Calculated properties

Q: What does rev-vdW-DF2 give for MoHfS₂Te₂ (#187)?
A: The density of states within about 0.4 eV of the Fermi energy is 0.493 states/eV per atom.